[optB88-vdW//rev-vdW-DF2] CH2OH adsorbed on Rh(211) precovered with 9.4 CO per nm², 1.07 nm² cell (remark: the same calculation in rev-vdW-DF2 missed its lab check on clean surfaces): formation energy E_f with respect to gaseous CH₄, H₂O and H₂ = 1.38 eV, adsorption energy difference from the bare surface (positive if weaker) = 0.84 eV
[r2SCAN on HSE06 geometries] AlN, Be_Al-C_N pair, +1 charge state, S = 1/2, symmetry close to Cs (remark: this charge is never the stable one): total spin population on the Al atoms = 0.17 electrons, total spin population on the Be atoms = -0.01 electrons, total spin population on the C atoms = 0.56 electrons, total spin population on the N atoms = 0.27 electrons
[ωB97M-V//r2SCAN+rVV10] SF₆ on anatase TiO₂(101) fluorinated to 5.2 nm⁻² terminal F plus 5.2 nm⁻² bridging F, associative (non-dissociative) adsorption at 0.86 nm⁻² (remark: not checked against measurements): energy of adsorption, negative when adsorption is favorable = -0.24 eV
[r2SCAN] α-Al₂O₃ (R3̄c), Mg_Al-v_O pair, total spin moment of 0 μB in the +1 charge state and 1 μB in the 0 charge state (remark: this method missed its lab check): (0/+) CTL above the VBM = 3.07 eV, (0/+) CTL below the CBM = 4.09 eV
[r2SCAN] an O vacancy with added 2 F near the interface of amorphous Al2O3 on amorphous InGaZnO4, 2.4 Å into the amorphous InGaZnO4 from interface 1 (remark: one site in one model; a nearby site is lower; a lower state of another sort isn't counted; a lower structure may be missing; not checked against measurements): binding energy (positive if bound) relative to 2 separate atoms of interstitial F 6.3 Å into the amorphous InGaZnO₄, Fermi level at the VBM of amorphous InGaZnO₄ = 2.46 eV
[binary-encounter-Bethe (BEB) theory on G0W0 levels//ωB97X-D3(BJ)] gaseous Hguan, name: N,N'-diisopropyl-N'',N''-dimethylguanidine (remark: not checked against measurements): total electron-impact ionization cross section Q_ion(70 eV) = 33.0 Å², total electron-impact ionization cross section Q_ion(100 eV) = 32.1 Å², total electron-impact ionization cross section Q_ion(200 eV) = 25.5 Å², total electron-impact ionization cross section Q_ion(500 eV) = 14.9 Å², total electron-impact ionization cross section Q_ion(1000 eV) = 9.03 Å²
[r2SCAN] C_Ga near the Si₃N₄/GaN polar-face interfaces, interface 1 (Si₃N₄ on Ga-polar GaN(0001)), 0.5 Å into the GaN (remark: one site in one model; one charge is only metastable; the same calculation in HSE06 missed its lab check): E_t − E_v (+1/0), GaN = 2.63 eV
[TASK on r2SCAN geometries] B-doped 3C-SiC (F-43m, 7.6×10²⁰ cm⁻³, 1.56% of Si sites substituted), periodically repeated neutral dopants, lattice constants fixed at the undoped r2SCAN values, no SOC (remark: not checked against measurements): Fermi energy measured down from the top of the valence band in the dopant-free host with as many holes and a uniform neutralizing background = 0.100 eV
[ωB97M-V/C-PCM//B3LYP-D4] aqueous cleavage of the Si-O bond of Si(OH)3-OH by water (helped by ethylenediamine), microsolvated by 3 extra waters, 1 mol/L etchant, associative route (remark: this method missed its lab check): Gibbs free energy of the reactant complex relative to the separated reactants at 25 °C = 4.8 kJ mol⁻¹, free energy of TS1 (Si–O formation with H transfer) relative to the isolated reactants at 25 °C = 49.9 kJ mol⁻¹, ΔG(separated reactants → intermediate adduct) at 25 °C = 33.3 kJ mol⁻¹, free energy at 25 °C of the transition state TS2 for Si–O cleavage with 2-fold H transfer relative to the reactants at infinite separation = 54.4 kJ mol⁻¹, ΔG_PC relative to isolated reactants (T = 25 °C) = 4.6 kJ mol⁻¹
[RPBE] Σ35 (513)[11-2] symmetric tilt grain boundary in fcc Cu, loading along the GB normal at 0 K, no Poisson relaxation, 40-site bicrystal cell, narrowest dimension 4.4 Å, GB separation 12 Å, cutoff 450 eV, strain from clean bicrystal length L_0, σ > 0 in tension: normal stress at 0% strain = -0.4 GPa, normal stress at 3% strain = 3.7 GPa, normal stress at 6% strain = 7.0 GPa, normal stress at 9% strain = 9.6 GPa, normal stress at 12% strain = 11.3 GPa, normal stress at 15% strain = 12.4 GPa
[r2SCAN ΔSCF] low-density non-crystalline InGaZnO₄ (mass density 4.75 g/cm³), metal atom (of those within 4 Å) whose 1s level changes most at an O vacancy (charge +2) (remark: not checked against measurements; a learned potential made the glass; without the cell's charged background, about 0.2 eV higher per unit of positive charge; some sites include a lasting rearrangement of the glass): site-averaged Zn 2p CLS in 3-fold oxygen coordination (10 sites, site BE minus mean Zn BE in the defect-free film) = 0.81 eV, site-averaged Zn 2p CLS in 4-fold oxygen coordination (4 sites, site BE minus mean Zn BE in the defect-free film) = 0.08 eV
[RPBE on r2SCAN geometries] ZrN (Fm3̄m), Be_Zr center, chemical-potential range limited by precipitation of the pure elements or by vacancies forming spontaneously, without other compounds as competing phases (remark: not checked against measurements): defect formation energy of dissolved Be, Zr-rich chemical potentials, bulk Be reference = 2.29 eV, defect formation energy of dissolved Be, N-rich chemical potentials, bulk Be reference = 0.32 eV
[r2SCAN-D4/SMD//B3LYP-D4 with 12 explicit outer waters] the aqueous equilibrium [Ce(H2O)8]³⁺ + C10H12N2O8⁴⁻ ⇌ [Ce(C10H12N2O8)(H2O)2]⁻ + 6 H2O, ligand, in any protonation state: ethylenediaminetetraacetate (remark: the same calculation in ωB97M-V/SMD missed its lab check; the method's mean absolute error on like measurements is 2.9 log units; Ce's f orbital was held fixed, which can move it by several kJ/mol): log10 of the complex formation constant at 25 °C = 30.8
[r2SCAN+rVV10] hydroxylated m-ZrO₂(001) (7.5 bridging OH/nm²) after adsorption of 3.7 HCl/nm², 1.07 nm² slab cell: VBM of the upper half of the slab vs. vacuum = -7.96 eV, E_LUMO − E_vac for the upper half of the slab = -4.02 eV
[DD-PBE0 on HSE06 geometries] 4H-SiC (P6₃mc), Be_Si center, 4H polytype, charge -1, spin 1/2, on the hexagonal site of Si, about Cs symmetry, nucleus: Si with 4 C at 1.85 to 1.90 Å, 1.85 Å from the atom with the most spin, mean of 2 alike: net unpaired spin inside the atomic Voronoi polyhedron = 0.006 electrons
[PBEsol on r2SCAN geometries] Si(111), with one H on each top Si atom, after 7.8 exchanges per nm² of H for Br, one impact of a neutral 25 eV Ar atom, incident along the normal, aimed at a point 0.1 Å from the highest Si atom, on a line that passes 0.10 Å from Br 2.2 Å above the top and 0.10 Å from Si at the top, slab at 0 K (remark: not checked against measurements; one trajectory, not a mean): ΔE from the pre-impact slab and free projectile to the relaxed slab and everything that left it, at rest = 5.67 eV